Calculated properties

Q: What does r2SCAN+rVV10 on r2SCAN geometries give for an added La atom in a-Si3N4 (charge state 0, averaged over the lowest-energy site in each cell) (remark: not checked against measurements; a learned potential made the glass; the guest binds to a flaw of the glass in some cells; charge or spin leaves the guest in some cells)?
A: The solution energy referenced to bulk La is -1.58 eV and the E_sol vs. isolated La atom is -5.79 eV.

Q: What does DD-PBE0 on r2SCAN geometries give for a single Al atom inserted into an amorphous SiN:H network with 20 at.% H (q = +2, midgap Fermi level, mean over the most stable site in each supercell) (remark: not checked against measurements; the glass is a bond-switching model; charge or spin leaves the guest in some cells; the guest binds to a flaw of the glass in some cells)?
A: The E_sol vs. isolated Al atom is -2.02 eV.

Q: What does PBE0-D3(BJ) on r2SCAN+rVV10 geometries give for one NH3 molecule in SiO2 (amorphous, low density) (lowest-energy site in one cell, centered 2.16 Å from the nearest atom of the pristine glass, shortest contact N–Si 1.90 Å) (remark: not checked against measurements; the glass is a bond-switching model)?
A: The solution energy (relative to the free gas, negative if bound) is -0.75 eV.

Task: estimate the DD-PBE0 on r2SCAN geometries result for an added Co atom in a-GeSe2 (q = -1, midgap Fermi level, mean over the most stable site in each supercell) (remark: not checked against measurements; a learned potential made the glass; the guest binds to a flaw of the glass in some cells; charge or spin leaves the guest in some cells).
Answer: E_sol vs. isolated Co atom -3.84 eV

Q: What does PBEsol on r2SCAN geometries give for an interstitial palladium atom in NiSi [Pnma, no. 62] (remark: not checked against measurements; it pushes an atom of Ni off its site)?
A: The solution energy of Pd relative to bulk Pd is 0.77 eV.

Q: What does r²SCAN give for O bound to the Rh vacancy in RhSi [Pnma, no. 62] (O coordinated by 3 Si, vacancy formation energy included, O from H2O releasing H2, removed Rh referenced to elemental Rh) (remark: not checked against measurements)?
A: The energy of solution ΔE_sol (ZPE not included) is 2.75 eV and the heat of solution with zero-point correction is 2.54 eV.

Task: estimate the r²SCAN result for magnesium substituting for aluminum in Al3Sc [Pm-3m, no. 221] (remark: not checked against measurements).
Answer: solution energy of Mg relative to bulk Mg and bulk Al 0.50 eV

Task: estimate the PBEsol on rescaled r2SCAN geometries result for an interstitial oxygen atom in Au [Fm-3m, no. 225] (lowest-energy site, O coordinated by 4 Au, relative to gas-phase O2) (remark: the same calculation in r2SCAN missed its lab check on heats of solution).
Answer: energy of solution ΔE_sol (ZPE not included) 1.34 eV and E_sol incl. r2SCAN ZPE 1.36 eV

Task: estimate the RPBE on r2SCAN geometries result for copper substituting for tantalum in Ta5N6 [P6_3/mcm, no. 193] (most stable of the symmetry-inequivalent sites) (remark: not checked against measurements).
Answer: solution energy of Cu relative to bulk Cu and bulk Ta 1.73 eV

Q: What does rev-vdW-DF2 on r2SCAN+rVV10 geometries give for one NH3 molecule in amorphous SiOCN with 11% H (modelled as Si40O40N18C10H14) (at one cell's lowest site, centred 1.99 Å from the nearest atom of the undisturbed glass, closest contact N to H 1.87 Å) (remark: not checked against measurements; the glass is a bond-switching model)?
A: The solution energy (relative to the free gas, negative if bound) is -0.70 eV.

Task: estimate the r2SCAN+rVV10 result for one Ar atom in non-crystalline Al2O3 (lowest-energy site in one cell, centered 2.3 Å from the nearest atom of the pristine glass, shortest contact Ar–Al 2.47 Å) (remark: not checked against measurements; a learned potential made the glass).
Answer: solution energy (relative to the free gas, negative if bound) 1.72 eV and ZPE correction to the solution energy 0.04 eV

Task: estimate the r²SCAN result for an added Rh atom in a-Al2O3 (q = +2, midgap Fermi level, mean over the most stable site in each supercell) (remark: not checked against measurements; a learned potential made the glass).
Answer: solution energy referenced to bulk Rh 3.71 eV and E_sol vs. isolated Rh atom -1.69 eV

Q: What does PBEsol on rescaled r2SCAN geometries give for H bound to the Zr vacancy in ZrC [Fm-3m, no. 225] (H adjacent to 5 Zr, host C shifted off the regular sites, incl. vacancy formation, μ_H from H2(g), μ_Zr from pure Zr) (remark: not checked against measurements)?
A: The energy of solution ΔE_sol (ZPE not included) is 6.60 eV and the E_sol incl. r2SCAN ZPE is 6.63 eV.

Q: What does PBEsol on r2SCAN geometries give for an extra Mo atom in fluorosilicate glass (SiOF) with 7% F (charge +1, Fermi level at mid-gap, mean over cells' lowest sites) (remark: not checked against measurements; the glass is a bond-switching model)?
A: The solution energy referenced to bulk Mo is 5.59 eV and the E_sol vs. isolated Mo atom is -1.52 eV.

Q: What does PBEsol on r2SCAN geometries give for an extra Ag atom in amorphous Ru70Ta30 (relaxed from the largest voids, mean over sites) (remark: not checked against measurements; a learned potential made the glass)?
A: The solution energy referenced to bulk Ag is 1.33 eV and the insertion energy at the transition state of the easiest hop, with respect to bulk Ag is 3.19 eV.

Task: estimate the PBE0-D3(BJ) on r2SCAN+rVV10 geometries result for one HF molecule in amorphous SiBCN with 8% H (modelled as Si28B24N54C8H10) (at one cell's lowest site, centred 1.91 Å from the nearest atom of the undisturbed glass, closest contact H to N 1.51 Å) (remark: not checked against measurements; the glass is a bond-switching model; for the intact gas, which may also react with the glass).
Answer: solution energy (relative to the free gas, negative if bound) -0.69 eV